Simulation summary

When AsB$_{2}$Sb (P$\bar{4}$m2) is calculated with DFT-PBEsol, the calculated smallest direct gap is 0.826 eV.
We ran PBE+D3(BJ) on B$_{2}$NP (Amm2) (uniaxial strain ε = -4.5% along [100]) and found that its shear modulus (Hill average) is 70.83 GPa, its Young's modulus (Hill average) is 185.8 GPa, its energy relative to the unstrained cell is 31.09 meV/atom, its uniaxial stress, positive in tension is -19.18 GPa and its Poisson's ratio (Hill average) is 0.312.
We ran DFT-PBEsol on rock-salt CHf and found that its volume is 12.2 Å³ per atom.
When anti-CdI2-type CTa$_{2}$ is calculated with DFT-PBEsol, the formation energy is -0.67 eV per atom. As measured, it has a formation enthalpy of -51 kcal/mol, or -0.737 eV/atom (298 K).